Simulation summary

compound & space group & method & theoretical E$_{gap}$ [eV] \\
\hline
HfSnO$_4$ & #30 & GW (G0W0@PBE) & 4.3 \\